Simulation summary

r²SCAN+D4 predicts that trigonal Ge3TeSe2 (10-13) (No. 156) has a surface energy of 0.33 J/m².

RPBE predicts that rhombohedral thallium monosulfide (10-14) (No. 166) (remark: relaxed again to a volume 9% larger than its try's) has an adsorption energy of OH by RPBE of 1.37 eV.

r²SCAN predicts that tetragonal Zr3Te (001) (No. 82) has a work function of 3.23 eV.

r²SCAN gives the (11-22) surface of AlB2-type ScB2 (P6/mmm) a surface energy of 2.72 J/m².

r²SCAN0 predicts that monoclinic Y8RuSi7O28 (No. 8) has a formation energy of -3.39 eV per atom.

r²SCAN predicts that orthorhombic BaLaAgTe3 (No. 63) has a density of 6.06 g/cm³, an energy above competing phases of -42 meV/atom and a cohesive energy of 4.18 eV/atom.

r²SCAN gives orthorhombic SrY15Pt16P16 (No. 42) a shear modulus of 53 GPa and a Young's modulus of 139 GPa.

r²SCAN+rVV10 predicts that monoclinic C6O3N6 (No. 4) has a shear modulus of 4 GPa and a Young's modulus of 10 GPa.

GGA-PBEsol predicts that orthorhombic Ti63Fe (No. 42) has a magnetic moment of 0.00 μB per atom.

r²SCAN+rVV10 gives orthorhombic RbCu2VS4 (No. 40) a magnetic moment of 0.00 μB per atom.

r²SCAN gives tetragonal CaPd4Si2 (100) (No. 136) a surface energy of 1.36 J/m².

r²SCAN gives the (10-11) surface of Fe3Pb2 (R-3m) a work function of 4.17 eV.